Computed values

compound & symmetry & system & functional & remark & result \\
\hline
Sr3ScIn12 & P4/mmm & neutral In vacancy (site 5 of 5), 32-atom cell, from the pure elements & r²SCAN+D3(BJ)-ATM & - & formation enthalpy 0.93 eV \\
Sc$_{8}$Te$_{5}$S$_{3}$Se$_{2}$ & #1 & - & DFT (PBEsol) & - & electronic DOS in a window of about ±0.4 eV centered on the Fermi energy 0.440 states/eV per atom; formation energy referenced to the C2/m phases of Sc$_{4}$Te$_{4}$Se and Sc$_{4}$S$_{4}$Se 43.36 meV/atom \\
Mg2Cd2TeS3 & Cm & - & DFT (PBEsol) & - & electron effective mass 0.17 mₑ \\
AgScNa$_{2}$F$_{6}$ & #146 & neutral native F interstitial, cell size N$_{atoms}$ = 30 & DFT (PBEsol) & - & net spin magnetization integrated over the cell 1 μ_B; largest local spin magnetic moment μ$_{spin}$ 0.286 μ_B \\
A15 Nb$_{3}$Ge & #223 & Ge-site Ir, x_Ir = 6.25% & r2SCAN meta-GGA & - & lattice parameter a 5.145 angstrom; average bond length at the dopant site (12 nearest neighbors) 2.873 angstrom; volume change per atom -0.157 % \\
Sc$_{3}$As$_{2}$ & #62 & neutral As vacancy defect (8-fold site), supercell size: 40 atoms, chemical potential limit: As-rich & r2SCAN meta-GGA & - & formation enthalpy 4.46 eV \\
Ir$_{5}$W$_{4}$Ta & #123 & (110) surface plane, film thickness 7.8 Å & r2SCAN meta-GGA & - & specific surface energy 3.61 J/m^2 \\
WTa$_{4}$Te$_{10}$ & #8 & - & mBEEF & - & electronic DOS in a window of about ±0.4 eV centered on the Fermi energy 0.588 states/eV per atom \\
Cd$_{2}$MgSe$_{3}$ & #8 & - & mBEEF & - & calculated widest band gap in the vicinity of the Fermi level 1.820 eV; calculated electronic gap between occupied and empty levels 1.820 eV \\
BiTa$_{3}$K$_{4}$O$_{12}$ & #229 & Ta-site Nb, on 1 of 6 sublattice sites & r2SCAN meta-GGA & - & lattice parameter a 8.058 angstrom; average bond length at the dopant site (6 nearest neighbors) 1.998 angstrom; volume change per atom 0.068 % \\
FeVTa$_{2}$ & #225 & (110) surface plane, film thickness 10.8 Å & r2SCAN meta-GGA & - & work function Φ 4.67 eV \\
SnTiBa$_{2}$O$_{6}$ & #225 & neutral native Ti interstitial, cell size N$_{atoms}$ = 40 & MGGAC & - & calculated widest band gap in the vicinity of the Fermi level 1.723 eV; calculated electronic gap between occupied and empty levels 0.503 eV \\
Pd6Sb2P & P31m & - & HSE06 hybrid DFT & - & electronic DOS in a window of about ±0.4 eV centered on the Fermi energy 0.442 states/eV per atom \\
GaPtCoMn & #216 & (110) surface plane, film thickness 4.2 Å & HSEsol & - & magnetic moment per atom 1.53 μB/atom \\
Al$_{4}$Ni$_{2}$Ru$_{3}$Nb & #38 & - & DFT (PBEsol) & without LO-TO splitting & highest Γ-point phonon frequency 396 1/cm \\
Ni2SSe3 & C2/m & - & MS0 & - & electronic DOS in a window of about ±0.4 eV centered on the Fermi energy 0.404 states/eV per atom \\
In$_{8}$Au$_{3}$Ag & #89 & - & SG4 & doubtful & electronic DOS in a window of about ±0.4 eV centered on the Fermi energy 0.336 states/eV per atom \\
CaPdF5 & C2/c & O substituting for F (site 1 of 3), 5% O & HSE06 hybrid DFT & doubtful: a missing or small moment may come from starting with too little spin, or none & net spin magnetization integrated over the cell 1 μ_B; largest local spin magnetic moment μ$_{spin}$ 0.672 μ_B \\
In$_{2}$Cu$_{2}$NiRhZr$_{2}$ & #115 & neutral Zr vacancy defect, cell size N$_{atoms}$ = 32 & r2SCAN meta-GGA & - & mean radial displacement of the defect's first coordination shell (positive outward) -0.305 angstrom; max. displacement of host atoms 1.171 angstrom \\
K2NaCdF6 & I4/m & neutral F vacancy (4-fold site), 30-atom cell, from the pure elements & PET-MAD-S 1.6 (machine-learned potential) & - & formation enthalpy 0.87 eV \\
AgAuLa$_{2}$Mg$_{4}$ & #38 & Mg-site Sn (next to 2 Ag, 1 Au, 5 La and 4 Mg), on 1 of 16 sublattice sites & r2SCAN meta-GGA & - & lattice parameter a 8.074 angstrom; unit-cell parameter b 4.659 angstrom; unit-cell parameter c 10.59 angstrom; average bond length at the dopant site (12 nearest neighbors) 3.297 angstrom; volume change per atom -0.322 % \\
AgTaHf & #129 & (110) surface plane, film thickness 14.4 Å & r2SCAN meta-GGA & - & average distance from each atom to its closest neighbor 2.830 angstrom; slab thickness between the outermost nuclei 12.11 angstrom; closest atom–atom distance 2.708 angstrom \\
GeSi$_{8}$C & #8 & Ge-site Al, on 1 of 4 sublattice sites & SCAN+rVV10 & - & calculated electronic gap between occupied and empty levels 0.000 eV \\
Li3SbNi2O6 & C2/m & neutral Li interstitial, 36-atom cell, from the pure elements & vdW-DF-cx & doubtful: it includes the strain energy of another functional's geometry & formation enthalpy 0.57 eV \\
VInCsCl$_{6}$ & #149 & - & HISS & not the ground state & magnetic moment per atom 0.33 μB/atom \\
ZrMoO4 & Cmmm & (100) surface, 10.0 Å film & r2SCAN meta-GGA & - & electronic DOS in a window of about ±0.2 eV centered on the Fermi energy 0.314 states/eV per atom; DOS spin polarization near E$_{F}$ 99.97 %; largest local spin magnetic moment μ$_{spin}$ 1.477 μ_B \\
Ti$_{6}$O$_{7}$ & #12 & - & r2SCAN meta-GGA & - & lattice parameter a 9.878 angstrom; unit-cell parameter b 5.817 angstrom; unit-cell parameter c 5.065 angstrom \\
ScLiI$_{4}$ & #12 & - & rVV10 & without LO-TO splitting & highest Γ-point phonon frequency 262 1/cm \\
Ti$_{2}$WHfO$_{8}$ & #65 & - & DFT (PBEsol) & - & cell volume per atom 11.1 Å³/atom \\
CoTi$_{2}$ & - & (001) slab, t$_{film}$ ≈ 10 Å, surface ∥ parent {100}_cubic, outermost Ti → V & HSE12s & - & electronic DOS in a window of about ±0.2 eV centered on the Fermi energy 0.426 states/eV per atom; DOS spin polarization near E$_{F}$ 56.39 %; largest local spin magnetic moment μ$_{spin}$ 1.798 μ_B \\
AlGa$_{2}$N$_{3}$ & #20 & neutral H interstitial defect, pure-element reservoirs, 48-atom supercell & r²SCAN+D3(BJ) & - & formation enthalpy 3.45 eV \\
orthorhombic VBaS$_{3}$ & - & (110) surface plane, film thickness 17.2 Å & PBEsol+DMFT & - & calculated VBM–CBM gap 0.00 eV \\